DFT results

formula  symmetry  method  partial DOS of Y 4d states at E_F per eV and Y atom  partial DOS of Pt 5d states at E_F per eV and Pt atom
Y8Pt  P-62m  r2SCAN  0.90  0.082